First-principles data

| crystal | functional | result |
|---|---|---|
| YIn0.75Sc0.25O3/lead titanate, strained to Sr0.5Pb0.5TiO3 (001) | a dielectric-dependent hybrid+SOC | valence band lineup (YIn0.75Sc0.25O3 measured from PbTiO3) -0.972 eV; theoretical band gap E_g of YIn0.75Sc0.25O3 5.51 eV; theoretical band gap E_g of PbTiO3 2.44 eV |
| SiC2N4(111) (Pn-3m)/aluminum fluoride (0001) (R-3c) junction | r²SCAN+rVV10 with HSE06 band edges | valence band lineup (SiC2N4 measured from AlF3) 5.91 eV; conduction band lineup (SiC2N4 measured from AlF3) 0.722 eV |
| palladium(001) deposited on magnesium titanate (0001) | r²SCAN+rVV10 with HSE06 band edges | barrier height Φ_Bn 2.41 eV |
| magnesium oxide (100) (Fm-3m) with a cadmium selenide (10-10) (P63mc) overlayer | r²SCAN+rVV10 | separation work 0.327 J m⁻²; d_min (film–substrate) 2.36 Å; interfacial dipole energy 0.838 eV |